First-principles data

Calculations on a 6-atom Co cluster on bare CoSi2(111), ending in a Si-Co-Si trilayer (lowest flat-lying form) with r2SCAN+rVV10 (remark: the flat form isn't level) yield a shortest Co-Co distance in the cluster of 2.38 Å, a minimum distance to surface Si atoms of 2.24 Å, a Bader net charge on the supported cluster (positive = electron-deficient) of -0.64 e, a net Hirshfeld spin moment of the cluster of 8.9 Bohr magnetons and a metal–support adhesion energy of the whole cluster, with the free cluster held in its adsorbed shape (positive if bound) of 19.96 eV.